Compound  Case  Theory  Remark  Result
clean Si(001)-2×1 at an in-plane strain of −3.0%  reaction AsH3(g) → AsH2* + H* (dissociative adsorption) at the two atoms of one dimer (bare Si and bare Si), surface supercell of 2.22 nm²  transition-state theory on HSE06-D3(BJ)//r²SCAN+rVV10  r2SCAN+rVV10 missed its lab check on barriers  log10 of the gas-surface reaction rate in s⁻¹ per free site at a reactant gas pressure of 1 Torr and 1000 °C 4.5; base-10 logarithm of the rate constant (s⁻¹) at 400 °C, with the adsorbed state as the initial state 7.7; base-10 logarithm of the rate constant (s⁻¹) at 600 °C, with the adsorbed state as the initial state 8.8; base-10 logarithm of the rate constant (s⁻¹) at 800 °C, with the adsorbed state as the initial state 9.6; base-10 logarithm of the rate constant (s⁻¹) at 1000 °C, with the adsorbed state as the initial state 10.1
OH-terminated SiO2(101) (α-cristobalite, single silanols, 4.9 OH nm⁻²)  etch step (*O)2Si(OH)2 + HF(g) → (*O)SiF(OH)2 + *OH (HF breaking the Si-O back bond; once the site has reacted with 1 H2O), in-plane cell area of 1.63 nm²  transition-state theory on r²SCAN+rVV10  this method missed its lab check on barriers  log₁₀[r(1 Torr, 250 °C)/s⁻¹] for reaction from the gas phase (r per free site) -5.2; log₁₀[r(1 Torr, 600 °C)/s⁻¹] for reaction from the gas phase (r per free site) -2.5; log10 of the forward rate constant (s⁻¹) at 25 °C, starting from the adsorbed reactant -10.7; log10 of the forward rate constant (s⁻¹) at 250 °C, starting from the adsorbed reactant -1.1; log10 of the forward rate constant (s⁻¹) at 600 °C, starting from the adsorbed reactant 4.0